Simulation summary

formula, theory, result
bimolecular gas-phase abstraction step SiH3 + NbCl5 → SiH3Cl + NbCl4, ωB97X-D3(BJ), "q_Nb (Hirshfeld, product 1) 0.67 e; r(Si–Cl) for the bond formed in the second product 2.05 Å; Mayer bond order between the newly bonded Si and Cl atoms in the second product 1.13; Hirshfeld charge on Si in the second product 0.34 e"
the gas-phase abstraction Nb(CH3)3Cl2 + SiH3 → Nb(CH3)3Cl + SiH3Cl, ωB97X-D3(BJ), "q_Nb (Hirshfeld, product 1) 0.73 e; r(Si–Cl) for the bond formed in the second product 2.05 Å; Mayer bond order between the newly bonded Si and Cl atoms in the second product 1.13; Hirshfeld charge on Si in the second product 0.34 e"
bimolecular gas-phase abstraction step CH3 + NbI5 → CH3I + NbI4, ωB97X-D3(BJ), "q_Nb (Hirshfeld, product 1) 0.40 e; r(C–I) for the bond formed in the second product 2.12 Å; Mayer bond order between the newly bonded C and I atoms in the second product 1.05; Hirshfeld charge on C in the second product -0.12 e"
bimolecular gas-phase abstraction step SiCl3 + NbBr5 → SiBrCl3 + NbBr4, ωB97X-D3(BJ), "q_Nb (Hirshfeld, product 1) 0.55 e; r(Si–Br) for the bond formed in the second product 2.18 Å; Mayer bond order between the newly bonded Si and Br atoms in the second product 1.25; Hirshfeld charge on Si in the second product 0.32 e"